Calculated properties

Compound	Space group	System	Functional	Remark	Mean Fermi velocity [×10⁵ m/s]
Ti5CuSb3	P63/mcm	r2SCAN structure	r2SCAN with spin–orbit coupling	-	3.06
ZrTe3	P21/m	r2SCAN structure, axes b < a < c	r2SCAN with spin–orbit coupling	without dispersion, so weakly bound layers or chains may lie too far apart	5.59